DFT results

La8Sb2Te4SeS (C2/m) by r2SCAN meta-GGA -> average distance between Se and its 6 nearest neighbours 3.103 Å, average distance between S and its 6 nearest neighbours 3.024 Å
monoclinic ordered La4AlSbSe0.5S1.5 (C2/m) by r2SCAN meta-GGA -> average distance between Se and its 6 nearest neighbours 3.097 Å, average distance between S and its 6 nearest neighbours 3.043 Å
Ca2LaInSeS3 (Pm) by r2SCAN meta-GGA -> average distance between Se and its 6 nearest neighbours 3.016 Å, average distance between S and its 6 nearest neighbours 2.966 Å
monoclinic Mg6Te5Se (C2/m) by HSE06 hybrid DFT -> average distance between Se and its 6 nearest neighbours 2.809 Å, average distance between Te and its 6 nearest neighbours 2.955 Å